Task: estimate the GGA-PBEsol result for CrMo2Si [Ama2].
Answer: mean density of states in a window of roughly ±0.4 eV centred on EF 0.580 states/eV per atom, G_Hill 141.1 GPa, E_VRH 359.4 GPa, highest Gamma-point phonon wavenumber of the calculated cell 386.6 cm^-1, ΔE_mix vs. Pm-3n Mo3Si and Pm-3n Cr3Si 49.34 meV per atom and νH 0.274